Simulation summary

formula  symmetry  case  method  on-site IFC of Co (isotropic) [eV/Å²]
zinc-blende BP  F-43m  interstitial Co, charge +1, 2 unpaired electrons  r²SCAN  12.5